InB3P2As2 (Amm2, No. 38)
functional: SevenNet-l3i5 (machine-learned potential)
GH: 35.44 GPa
VRH-averaged elastic modulus E: 95.75 GPa
Poisson's ratio (Voigt–Reuss–Hill average): 0.351
Vickers hardness (empirical model): 5.352 GPa

Cd2Zn2S3Te (R3m, No. 160)
functional: PET-OMat-S (machine-learned potential)
GH: 17.99 GPa
VRH-averaged elastic modulus E: 48.26 GPa
c11: 73.88 GPa
c12: 35.83 GPa
c13: 34.07 GPa
c33: 104.6 GPa

CuCd2InS4 (I-42m, No. 121)
functional: r2SCAN
GH: 21.08 GPa
VRH-averaged elastic modulus E: 57.22 GPa
c11: 80.91 GPa
c12: 58.11 GPa
c13: 59.20 GPa
c33: 85.88 GPa

MgBeHg4S6 (Cm, No. 8)
functional: PBEsol
GH: 20.17 GPa
VRH-averaged elastic modulus E: 54.71 GPa
Γ-point frequency of the computational cell's topmost phonon branch: 512.9 cm-1
ΔH_mix relative to MgHg2S3 (Cmc21) and BeHg2S3 (Cmc21): 7.917 meV atom⁻¹
Poisson's ratio (Voigt–Reuss–Hill average): 0.356
longitudinal wave velocity of the polycrystalline aggregate: 3.783 km/s